First-principles data

trigonal TaPt2SSe5 (P3m1, no. 156), at 3 GPa by OFR2 => density of states within about 0.2 eV of the Fermi level 0.302 states/eV per atom
L12 TiNi3 by DFT (LDA) => density of states within about 0.2 eV of the Fermi level 0.513 states/eV per atom, mean Fermi velocity 1.875 10⁵ m/s
monoclinic FeNi2Te4 (iron nickel telluride) (C2/m, no. 12) by rev-vdW-DF2 => density of states within about 0.2 eV of the Fermi level 0.840 states/eV per atom
tetragonal intermetallic Ta2W (P4/nmm, no. 129) by DFT-r2SCAN => density of states within about 0.2 eV of the Fermi level 0.816 states/eV per atom
hexagonal ZrZnSi (zirconium zinc silicide) (P-6m2, no. 187) by OFR2 => density of states within about 0.2 eV of the Fermi level 0.148 states/eV per atom
orthorhombic PbSi4C2Ge3 (Imm2, no. 44) by LAK => density of states within about 0.2 eV of the Fermi level 0.122 states/eV per atom
tetragonal intermetallic RhPd2In3 (P4/mmm, no. 123) by r²SCAN+SOC => density of states within about 0.2 eV of the Fermi level 0.431 states/eV per atom
CuSi (Immm) by DFT (LDA) => density of states within about 0.2 eV of the Fermi level 0.258 states/eV per atom, mean Fermi velocity 8.531 10⁵ m/s
trigonal Zr2O (zirconium oxide) (P-3m1, no. 164) by DFT-PBEsol => density of states within about 0.2 eV of the Fermi level 0.332 states/eV per atom, mean Fermi velocity 4.789 10⁵ m/s, Drude plasma energy (mean over directions) 3.868 eV, Drude plasma energy (in the basal plane) 3.216 eV, Drude plasma energy (along c) 4.920 eV, resistivity times mean free path, ρλ (mean over directions) 17.91 10⁻¹⁶ Ω m²
tetragonal intermetallic AuAg2In (I4/mmm, no. 139) by optB86b-vdW => density of states within about 0.2 eV of the Fermi level 0.308 states/eV per atom, mean Fermi velocity 11.38 10⁵ m/s
rhombohedral intermetallic Sr2RuGa (R3m, no. 160), -0.75% biaxial strain in the (0001) plane by M06-SX => density of states within about 0.2 eV of the Fermi level 0.720 states/eV per atom, mean Fermi velocity 4.169 10⁵ m/s
Ga2Al2N3P (P3m1), +1.6% biaxial strain in the (0001) plane by DFT-HSE06 => density of states within about 0.2 eV of the Fermi level 0.016 states/eV per atom, energy relative to the unstrained cell 6.583 meV/atom, mean in-plane stress, positive in tension 5.061 GPa
cubic Ru2Si (ruthenium silicide) (Fm-3m, no. 225), at 4 GPa by DFT-PBEsol => density of states within about 0.2 eV of the Fermi level 1.073 states/eV per atom, mean Fermi velocity 5.098 10⁵ m/s
tetragonal intermetallic ScPd2Cu (P4/mmm, no. 123) by DFT-PBEsol => density of states within about 0.2 eV of the Fermi level 0.376 states/eV per atom, mean Fermi velocity 2.553 10⁵ m/s, shear modulus (Hill average) 63.96 GPa, Young's modulus (Hill average) 169.0 GPa, elastic constant C11 223.1 GPa, elastic constant C12 125.2 GPa
tetragonal intermetallic Sc4RuIr3 (I4/mmm, no. 139) by r²SCAN+rVV10 => density of states within about 0.2 eV of the Fermi level 0.296 states/eV per atom
hexagonal intermetallic Sc3Ru2In3 (P-62m, no. 189) by r²SCAN+D3(BJ)+SOC => density of states within about 0.2 eV of the Fermi level 0.638 states/eV per atom